Q: What does DFT (PBEsol) give for SrCu2GeS4 (P3221) (+4.5% uniaxial strain along [11-20], other dimensions held)?
A: The energy relative to the unstrained cell is 11.53 meV/atom and the uniaxial stress, positive in tension is 4.313 GPa.

Q: What does PBEsol+D3(BJ) give for SrGa$_2$ (P6/mmm, hexagonal) (+4.5% uniaxial strain along [1-100]) (remark: doubtful)?
A: The energy relative to the unstrained cell is 16.36 meV/atom.

Q: What does MACE-MPA-0 (machine-learned potential) give for TaNbMn2Ni4 (P4/mmm) (-1% uniaxial strain along [001])?
A: The energy relative to the unstrained cell is 0.581 meV/atom and the uniaxial stress, positive in tension is -1.476 GPa.

Task: estimate the DFT (r2SCAN) result for tetragonal SrSnO$_3$ (I4/mcm, tetragonal) (-3% biaxial strain in the (001) plane).
Answer: energy relative to the unstrained cell 23.89 meV/atom and mean in-plane stress, positive in tension -9.678 GPa

Task: estimate the MACE-MPA-0 (machine-learned potential) result for Hg$_3$Zn$_3$SSe$_5$ (P3m1, trigonal) (+2.4% biaxial strain in the (0001) plane).
Answer: energy relative to the unstrained cell 7.954 meV/atom and mean in-plane stress, positive in tension 1.946 GPa

Q: What does GFN1-xTB (tight binding) give for laitakarite (Bi$_4$Se$_3$) (+2.4% uniaxial strain along [0001], other dimensions held)?
A: The energy relative to the unstrained cell is 4.063 meV/atom and the uniaxial stress, positive in tension is 1.865 GPa.

Q: What does DFT (PBEsol) give for CuScSeTe (R3m) (-4.5% uniaxial strain along [11-20], other dimensions held)?
A: The energy relative to the unstrained cell is 14.15 meV/atom and the uniaxial stress, positive in tension is -3.598 GPa.

Task: estimate the SOGGA result for ZnSiO$_3$ ilmenite (+1.2% uniaxial strain along [0001]).
Answer: energy relative to the unstrained cell 1.006 meV/atom and uniaxial stress, positive in tension 3.294 GPa